[rev-vdW-DF2] bare (0001)-oriented titanium surface, ordered monolayer of the carboxylic acid C9H18O2 (R-COOH → RCOO* + ½ H2, R = octyl), 4.49 molecules per nm², 1 per cell (remark: this kind of calculation missed its lab check; r2SCAN+rVV10's magnetism here may be an artefact; such tilts were far too large; a carboxylate has bent over, and binds through its carbon too; without spin, though the layer may be magnetic): tilt angle of the tails relative to the surface normal = 39 degrees
[rev-vdW-DF2] pristine Ta-terminated θ-TaN (0001) surface, ordered monolayer of the thiol C12H26S (R-SH → RS* + ½ H2, R = dodecyl), 4.48 molecules per nm², 1 per cell (remark: this kind of calculation missed its lab check; such tilts were far too large): tilt angle of the tails relative to the surface normal = 40 degrees
[rev-vdW-DF2] bare wurtzite ZnO(10-10), ordered monolayer of the sulfonic acid C6H6O3S (R-SO3H → RSO3* + H*, R = phenyl, H* on a surface anion), 2.98 molecules per nm², 1 per cell (remark: this kind of calculation missed its lab check; such tilts were far too large): tilt angle of the tails relative to the surface normal = 54 degrees
[rev-vdW-DF2] clean (001) surface of tetragonal, β-Mo2N-structured W2N, ordered monolayer of the thiol C12H26S (R-SH → RS* + ½ H2, R = dodecyl), 5.46 molecules per nm², 1 per cell (remark: this kind of calculation missed its lab check; such tilts were far too large): tilt angle of the tails relative to the surface normal = 23 degrees
[rev-vdW-DF2] 4H-SiC(0001):OH, with a 1:1 ratio of OH to top-layer Si atoms, ordered monolayer of the aminosilane C15H35NSi (O-H* + R-SiMe2(NMe2) → O-SiMe2R* + HNMe2, R = undecyl), 3.05 molecules per nm², 1 per cell (remark: this kind of calculation missed its lab check; on the hexagonally stacked one of this polytype's two terraces; such tilts were far too large; the reference surface relaxed to a lower form): tilt angle of the tails relative to the surface normal = 45 degrees
[rev-vdW-DF2] bare (111)-oriented palladium surface, ordered monolayer of the amine C10H6F17N (R-NH2 → RNH2*, R = 1H,1H,2H,2H-perfluorodecyl), 3.81 molecules per nm², 1 per cell (remark: this kind of calculation missed its lab check; r2SCAN+rVV10's magnetism here may be an artefact; such tilts were far too large): tilt angle of the tails relative to the surface normal = 29 degrees
[rev-vdW-DF2] clean rutile TiO2 (110) surface, ordered monolayer of the thiol C6HF5S (R-SH → RS* + H*, R = pentafluorophenyl, H* on a surface anion), 2.61 molecules per nm², 1 per cell (remark: this kind of calculation missed its lab check; sensitive to the slab's thickness; such tilts were far too large): tilt angle of the tails relative to the surface normal = 49 degrees